DFT results

A (110)-oriented surface of RuWO<sub>5</sub> (Pmma) (6.7 Å thick layer) was studied in N12, where its average DOS within approximately ±0.2 eV of the Fermi level equals 0.377 states/eV per atom.

Within MS-B86bl, a (110)-oriented surface of HfZrTi<sub>2</sub>N<sub>4</sub> (P4mm) (11.0 Å thick layer) is found to have an average DOS within approximately ±0.2 eV of the Fermi level of 0.362 states/eV per atom.

PtPd<sub>2</sub>Ag<sub>6</sub> (C2/m) was studied in DFT-LDA (remark: doubtful), where its average DOS within approximately ±0.2 eV of the Fermi level equals 0.278 states/eV per atom.

A (100)-oriented surface of Ti<sub>2</sub>Mo<sub>3</sub>Si<sub>3</sub> (Ibam) (9.6 Å thick layer) was studied in r2SCAN meta-GGA, where its average DOS within approximately ±0.2 eV of the Fermi level equals 0.851 states/eV per atom.

Within HSE06 hybrid DFT, a (11-20)-oriented surface of Nb<sub>4</sub>V<sub>2</sub>Mo<sub>3</sub> (P-3m1) (6.7 Å thick layer) (remark: doubtful) is found to have an average DOS within approximately ±0.2 eV of the Fermi level of 0.937 states/eV per atom.

A (010)-oriented surface of Pt<sub>5</sub>NiGe<sub>3</sub> (Amm2) (17.3 Å thick layer) was studied in TASK, where its average DOS within approximately ±0.2 eV of the Fermi level equals 0.255 states/eV per atom.

Within DFT (PBEsol), a (11-20)-oriented surface of Y<sub>4</sub>InSnC<sub>2</sub> (P-6m2) (8.9 Å thick layer) (remark: doubtful) is found to have an average DOS within approximately ±0.2 eV of the Fermi level of 0.580 states/eV per atom.

Within HSE06 hybrid DFT, a (11-20)-oriented surface of RhCu<sub>2</sub>Al<sub>3</sub> (P-3m1) (4.2 Å thick layer) (remark: doubtful) is found to have an average DOS within approximately ±0.2 eV of the Fermi level of 0.300 states/eV per atom.

Within HSE06 hybrid DFT, the (110) surface of PtIn5 (I4/mcm) (3.5 Å film) is found to have an average DOS within approximately ±0.2 eV of the Fermi level of 0.490 states/eV per atom.

Within HSE06 hybrid DFT, a (100)-oriented surface of IrSn<sub>4</sub> (P4/nbm) (9.5 Å thick layer) (remark: doubtful) is found to have an average DOS within approximately ±0.2 eV of the Fermi level of 0.505 states/eV per atom.

Within HSE06 hybrid DFT, the (10-10) surface of Sr2Au3Ga6 (P-62m) (13.6 Å film) is found to have an average DOS within approximately ±0.2 eV of the Fermi level of 0.308 states/eV per atom.

Within BEEF-vdW, Ca<sub>2</sub>PtPd (Fm-3m) is found to have an average DOS within approximately ±0.2 eV of the Fermi level of 0.245 states/eV per atom and an average v<sub>F</sub> of 5.327 10⁵ m/s.